Computed values

[transition-state theory on optB88-vdW//r2SCAN+rVV10] bare Mo(110), reaction C6H13S* → C6H13* + S* at a full inhibitor layer of hexanethiol (bound by HexSH → C6H13S* + ½ H2; 5.9 per nm²), 1.54 nm² cell (remark: r2SCAN+rVV10 missed its lab check on layers' densities and losses; the products may lie far above their lowest places; with estimated vibrations): log10 of the back-reaction rate constant in s⁻¹ at 250 °C = 8.3
[optB88-vdW//r2SCAN+rVV10] surface-hydroxylated (-111)-oriented monoclinic HfO2 carrying 2.3 terminally bound and 2.3 bridged OH per nm², reaction O-H* + MoCl5 → O-MoCl4* + HCl (with that O pulled off the surface), 1.31 nm² cell (remark: r2SCAN+rVV10 missed its lab check on barriers; a lower path may exist; other bonds change too): apparent activation energy relative to the separated reactants = -1.66 eV
[r2SCAN+rVV10] bare TiN(100), reaction Ru(chd)(CO)3 → Ru(chd)(CO)2* + CO* (Ru(chd)(CO)3 = tricarbonyl(1,3-cyclohexadiene)ruthenium) at a full inhibitor layer of aniline (bound by aniline → C6H6N* + ½ H2; 4.5 per nm²), 1.78 nm² cell (remark: not checked against measurements; from a constrained structure, not a true saddle): apparent activation energy relative to the separated reactants = 4.05 eV, activation energy E_a referenced to the adsorbed state = 4.56 eV, shift of the transition-state energy by the inhibitor, inhibited less uninhibited surface, each at its best site = 4.98 eV
[r2SCAN+rVV10] Si(100)-(2×1):Cl with one Cl per dimer atom, tetrakis(ethylmethylamido)hafnium adsorbed, 1.18 nm² cell (remark: not checked against measurements; an electron probably moves on adsorption; crowded by its periodic images): molecular E_ads, negative for exothermic adsorption = -0.76 eV
[optB88-vdW//r2SCAN+rVV10] clean ruthenium (0001) surface, reaction Ru(EtCp)2 → C14H17Ru* + H* (by C-H scission; Ru(EtCp)2 = bis(ethylcyclopentadienyl)ruthenium) at a full inhibitor layer of 1-octanethiol (bound by OctSH → C8H17S* + ½ H2; 5.7 per nm²), less one molecule per cell,, 1.57 nm² cell (remark: not checked against measurements; an unconfirmed saddle; the reference layer relaxed to a lower form): apparent activation energy relative to the separated reactants = 1.18 eV, activation energy E_a referenced to the adsorbed state = 1.92 eV, shift of the transition-state energy by the inhibitor, inhibited less uninhibited surface, each at its best site = 2.85 eV
[transition-state theory on rev-vdW-DF2//r2SCAN+rVV10] clean tungsten (110) surface, (tert-butylimido)tris(dimethylamido)tantalum adsorbed on a full inhibitor layer of aniline (bound by aniline → C6H6N* + ½ H2; 2.7 per nm²), 1.48 nm² cell, gas at 10 Pa (remark: not checked against measurements; with estimated vibrations): common logarithm of the fraction of sites occupied by the intact molecule at equilibrium at 250 °C, disregarding reactions = -8.7
[r2SCAN+rVV10] α-cristobalite SiO2(101) with 4.9 Si-H per nm², reaction HfCp(NMe2)3 → Hf(C5H5)(NMe2)2* + NMe2* (opening one of the surface's Si-O bonds; HfCp(NMe2)3 = (cyclopentadienyl)tris(dimethylamido)hafnium), 1.63 nm² cell (remark: this method missed its lab check on barriers; a lower path may exist): activation energy E_a referenced to the adsorbed state = 2.72 eV, apparent activation energy relative to the separated reactants = 2.08 eV
[transition-state theory on rev-vdW-DF2//r2SCAN+rVV10] bare Cu(100), tetrakis(dimethylamido)hafnium adsorbed on a full inhibitor layer of aniline (bound by aniline → C6H6N* + ½ H2; 3.9 per nm²), 1.01 nm² cell, gas at 10 Pa (remark: not checked against measurements; with estimated vibrations): common logarithm of the fraction of sites occupied by the intact molecule at equilibrium at 250 °C, disregarding reactions = -9.6
[transition-state theory on rev-vdW-DF2//r2SCAN+rVV10] amorphous Ta2O5 surface with an OH density of 4.7 nm⁻², reaction O-H* + Ru(EtCp)(dmpd) → O-Ru(EtCp)* + Hdmpd (Ru(EtCp)(dmpd) = (2,4-dimethylpentadienyl)(ethylcyclopentadienyl)ruthenium), 1.27 nm² cell, gas at 10 Pa (remark: not checked against measurements; one patch of a glass that a learned potential made; the slab has a lower form): log10 of the desorption rate constant of the gaseous product in s⁻¹ at 250 °C = 3.6
[transition-state theory on optB88-vdW//r2SCAN+rVV10] bare WC(0001) with W termination, reaction Ru(EtCp)2 → C14H17Ru* + H* (by C-H scission; Ru(EtCp)2 = bis(ethylcyclopentadienyl)ruthenium) at a full inhibitor layer of (dimethylamino)trimethylsilane (bound by SiMe3(NMe2) → SiC4H12N* + CH3*; 1.1 per nm²), 0.88 nm² cell, gas at 10 Pa (remark: not checked against measurements; an unconfirmed saddle; with estimated vibrations): log10 of the back-reaction rate constant in s⁻¹ at 250 °C = 4.0, log10 γ (γ = reaction probability per collision) at 250 °C = -0.3
[transition-state theory on rev-vdW-DF2//r2SCAN+rVV10] bare Pt(111), reaction MoO2(acac)2 → C10H13MoO6* + H* (by C-H scission; MoO2(acac)2 = bis(acetylacetonato)dioxomolybdenum), 1.67 nm² cell, gas at 10 Pa (remark: this method missed its lab check on sticking probabilities; assumes that the H is carried off; its electronic state is in doubt): lg(r_net / s⁻¹) per site, competing pathways excluded, T = 150 °C = 4.2, lg(r_net / s⁻¹) per site, competing pathways excluded, T = 250 °C = 4.1, lg(r_net / s⁻¹) per site, competing pathways excluded, T = 350 °C = 4.0, lg(r_net / s⁻¹) per site, competing pathways excluded, T = 450 °C = 3.4
[transition-state theory on rev-vdW-DF2//r2SCAN+rVV10] clean C54-TiSi2(001), reaction Ru(PhEt)(Et-chd) → C16H21Ru* + H* (by C-H scission, with further changes of bonds; Ru(PhEt)(Et-chd) = (1-ethyl-1,4-cyclohexadiene)(ethylbenzene)ruthenium), 1.57 nm² cell, gas at 10 Pa (remark: this method missed its lab check on sticking probabilities; a lower path may exist; assumes that the H is carried off; crowded by its periodic images; other bonds change too; the adsorbed molecule has a nearly broken bond; the slab has a lower form): lg(r_net / s⁻¹) per site, competing pathways excluded, T = 150 °C = 4.2, lg(r_net / s⁻¹) per site, competing pathways excluded, T = 250 °C = 4.1, lg(r_net / s⁻¹) per site, competing pathways excluded, T = 350 °C = 4.1, lg(r_net / s⁻¹) per site, competing pathways excluded, T = 450 °C = 4.0
[transition-state theory on ωB97M-V//r2SCAN+rVV10] amorphous Al2O3 surface with an OH density of 7.2 nm⁻², reaction O-H* + SiMe3(NMe2) → O-SiMe3* + HNMe2 (SiMe3(NMe2) = (dimethylamino)trimethylsilane), 1.11 nm² cell, gas at 10 Pa (remark: not checked against measurements; one patch of a glass that a learned potential made; the slab has a lower form): Arrhenius activation energy for desorption of the gaseous product at 250 °C = 0.69 eV, log10 of the desorption rate constant of the gaseous product in s⁻¹ at 250 °C = 10.6
[transition-state theory on HSE06-D3(BJ)//r2SCAN+rVV10] hydroxylated monoclinic ZrO2(-111), with 4.5 bridging OH per nm², tris(acetylacetonato)ruthenium adsorbed, 1.33 nm² cell (remark: not checked against measurements; a lower, reacted state exists): Arrhenius activation energy for molecular desorption (250 °C) = 1.55 eV, log10 of the first-order rate constant for molecular desorption in s⁻¹ at 150 °C = 2.2, log10 of the first-order rate constant for molecular desorption in s⁻¹ at 250 °C = 5.7, log10 of the first-order rate constant for molecular desorption in s⁻¹ at 350 °C = 8.1, log10 of the first-order rate constant for molecular desorption in s⁻¹ at 450 °C = 9.8
[RPBE//r2SCAN+rVV10] adsorbate-free (010) face of NiSi (Miller indices referred to the Pnma cell with b shortest), reaction Ru(EtCp)2 → Ru(EtCp)* + EtCp* (Ru(EtCp)2 = bis(ethylcyclopentadienyl)ruthenium), 1.13 nm² cell (remark: r2SCAN+rVV10 missed its lab check on barriers; a higher saddle may lie on the way; crowded by its periodic images; the adsorbed molecule has a nearly broken bond; the slab has a lower form): activation energy E_a referenced to the adsorbed state = 0.20 eV
[transition-state theory on ωB97M-V//r2SCAN+rVV10] amorphous Si3N4 bearing 4.3 fluorine atoms and 4.3 NH groups per square nanometer, reaction F* + Hf(NEtMe)4 → NEtMe* + HfF(NEtMe)3 (Hf(NEtMe)4 = tetrakis(ethylmethylamido)hafnium), 1.16 nm² cell, gas at 10 Pa (remark: r2SCAN+rVV10 missed its lab check on sticking probabilities; crowded by its periodic images; its edge-sharing tetrahedra may be unusually reactive; one patch of a glass that a learned potential made; the slab has a lower form; with estimated vibrations): lg(r_net / s⁻¹) per site, competing pathways excluded, T = 150 °C = -0.4, lg(r_net / s⁻¹) per site, competing pathways excluded, T = 250 °C = -1.3, lg(r_net / s⁻¹) per site, competing pathways excluded, T = 350 °C = -1.9, lg(r_net / s⁻¹) per site, competing pathways excluded, T = 450 °C = -2.3
[r2SCAN+rVV10] Si0.5Ge0.5(100) surface with each dimer's Si bearing OH and its Ge bearing H, on alternate sides of the dimer row, tetrakis(dimethylamido)hafnium adsorbed on a full inhibitor layer of (dimethylamino)trimethylsilane (bound by SiMe3(NMe2) + H* → SiC3H9* + C2H7N; 3.3 per nm²), less one molecule per cell,, 1.22 nm² cell (remark: not checked against measurements; one random arrangement of the alloy): molecular E_ads, negative for exothermic adsorption = -0.79 eV
[transition-state theory on r2SCAN+rVV10] a-WO3:OH (4.1 nm⁻², W native-oxide model) after MoO2Br2 chemisorption, O-H* + MoO2Br2 → O-MoO2Br* + HBr, reaction MoO2Br* + H2 → MoHO2* + HBr, 1.46 nm² cell, gas at 10 Pa (remark: not checked against measurements; one patch of a glass that a learned potential made): log10 of the desorption rate constant of the gaseous product in s⁻¹ at 250 °C = 11.2, log10 γ (γ = reaction probability per collision) at 250 °C = -12.4